A Zn substitutional in diamond cubic Si (charge -1, spin 1/2, about Cs symmetry, nucleus: Si with 3 Si at 2.34 to 2.35 Å and 1 Zn at 2.50 Å, with the most spin) was studied in HSE (remark: the isotropic part lacks core polarization), where its ²⁹Si isotropic hyperfine coupling constant equals -133 MHz and its A_dip(²⁹Si) (A∥ = A_iso + 2A_dip) equals -40.6 MHz.
Within PBEsol on HSE06 geometries, the O–Ge complex (O_N–Ge_Si) in beta-Si3N4 (charge 0, spin 1/2, on the N site with 3 Si at a mean 1.73 Å, about Cs symmetry, nucleus: Si with 4 N at 1.71 to 1.74 Å, 2.9 Å from the atom with the most spin, mean of 2 alike) (remark: this charge is never the stable one; the isotropic part lacks core polarization) is found to have a ²⁹Si isotropic hyperfine coupling constant of 4.17 MHz and an A_dip(²⁹Si) (A∥ = A_iso + 2A_dip) of -0.44 MHz.
Within r2SCAN on HSE06 geometries, a vacancy of C in 4H-SiC (P63mc) (4H polytype, charge +1, spin 1/2, on the quasi-cubic site of C, about Cs symmetry, nucleus: Si with 3 C at 1.86 to 1.90 Å, 3.24 Å from the atom with the most spin, mean of 2 alike) (remark: the isotropic part lacks core polarization) is found to have a ²⁹Si isotropic hyperfine coupling constant of -139 MHz and an A_dip(²⁹Si) (A∥ = A_iso + 2A_dip) of -16.2 MHz.
Within r2SCAN on HSE06 geometries, P on Si's site in Si2N2O (Cmc21) (charge 0, spin 1/2, about C1 symmetry, nucleus: Si with 1 O at 1.62 Å and 3 N at 1.71 to 1.73 Å, 3.02 Å from the atom with the most spin) (remark: this charge is never the stable one; the isotropic part lacks core polarization) is found to have a ²⁹Si isotropic hyperfine coupling constant of -32.0 MHz and an A_dip(²⁹Si) (A∥ = A_iso + 2A_dip) of -2.11 MHz.
The Mg–B complex (Mg_Si–B_Si) in α-quartz SiO2 (charge 0, spin 1/2, about C1 symmetry, nucleus: Si with 4 O at 1.56 to 1.64 Å, 4.0 Å from the atom with the most spin) was studied in r2SCAN on HSE06 geometries (remark: the isotropic part lacks core polarization), where its ²⁹Si isotropic hyperfine coupling constant equals -0.04 MHz and its A_dip(²⁹Si) (A∥ = A_iso + 2A_dip) equals -0.25 MHz.